Computed values

Compound & Case & Theory & Remark & Result \\
\hline
uncovered (110) face of molybdenum & surface Mo atom (bonded to 10 Mo, and to Cl of the adsorbate; level with the adsorbate-free surface's top heavy atom; one of 6 alike) beside reacted SOCl2 (split into S (on Mo), O (on Mo) and 2 × Cl (on Mo)), coverage 0.89 per nm² & PBEsol ΔSCF on r2SCAN+rVV10 geometries & other products may be lower & BE(Mo 3d5/2) relative to the Fermi edge with single-line experimental calibration 227.73 eV; Mo 3d5/2 chemical shift referenced to the substrate's own Mo 3d5/2 line -0.17 eV \\
uncovered (111) face of aluminum & Mo atom (in Cl2MoO2; bonded to 2 Cl and 2 O, and to 3 Al of the surface) of reacted MoO2Cl2 (split into ClMo (on Al), 2 × O (on Al) and Cl (on Al)), coverage 0.91 per nm² & r2SCAN ΔSCF on r2SCAN+rVV10 geometries & its lab check passed, but had no case like this; its calibration, in a metal, may not carry over; other products may be lower; less sure for a transition metal in a compound & BE(Mo 3d5/2) relative to the Fermi edge with single-line experimental calibration 227.54 eV \\
a-Al$_2$O$_3$ between molybdenum (110) contacts & mean line of the regular Mo atoms inside the electrode in a stack & PBEsol ΔSCF on r2SCAN geometries & one small model of the interface; the stack has a lower, rebuilt form & Mo 3d5/2 XPS peak position in binding energy (E$_F$ = 0, calibrated to one measured peak) 228.13 eV \\
bare Rh(111) & Mo atom (in C4MoO4; bonded to 4 C and O, and to 4 Rh of the surface) of reacted Mo(CO)6 (split into C4MoO4 (on Rh) and 2 × CO (on Rh)), coverage 1.01 per nm² & r2SCAN ΔSCF on r2SCAN+rVV10 geometries & its lab check passed, but had no case like this; its calibration, in a metal, may not carry over; other products may be lower; less sure for a transition metal in a compound & BE(Mo 3d5/2) relative to the Fermi edge with single-line experimental calibration 227.49 eV \\
bare Ru(0001) & Mo atom (bonded to 5 C, and to 4 Ru of the surface) of intact adsorbed Mo(C6H6)2, coverage 0.99 per nm² & PBEsol ΔSCF on r2SCAN+rVV10 geometries & its lab check passed, but had no case like this; partly dissociated, with a bond stretched by over 18%; its calibration, in a metal, may not carry over; at best metastable, as a reacted form is lower; less sure for a transition metal in a compound & BE(Mo 3d5/2) relative to the Fermi edge with single-line experimental calibration 227.80 eV \\
clean amorphous InGaZnO$_4$ & Mo atom (bonded to 2 O and 2 Cl, and to 2 O of the surface) of intact adsorbed MoO2Cl2, coverage 0.86 per nm² & r2SCAN ΔSCF on r2SCAN+rVV10 geometries & its lab check passed, but had no case like this; one small patch, and a learned potential made the glass; partly dissociated, with a bond stretched by over 18%; its calibration, in a metal, may not carry over; at best metastable, as a reacted form is lower; less sure, as electrons probably drifted into a level that the hole pulls down; functionals disagree widely; less sure for a transition metal in a compound & binding energy E$_b$ of the molybdenum 3d5/2 level with respect to the vacuum level of the surface without adsorbates (calibrated to one measured line) 238.70 eV \\
α-cristobalite SiO$_2$(101) surface with 4.9 single silanol groups per nm² & Mo atom (bonded to O and 4 Cl, and to O of the surface) of intact adsorbed MoOCl4, coverage 0.61 per nm² & PBEsol ΔSCF on r2SCAN+rVV10 geometries & its lab check passed, but had no case like this; its calibration, in a metal, may not carry over; less sure, as electrons probably drifted into a level that the hole pulls down; functionals disagree widely; less sure for a transition metal in a compound & binding energy E$_b$ of the molybdenum 3d5/2 level with respect to the vacuum level of the surface without adsorbates (calibrated to one measured line) 238.52 eV \\